Calculated properties

With DFT-HSE06, we obtain for ScPS2 in Cm an effective mass of electrons of 0.42 m₀.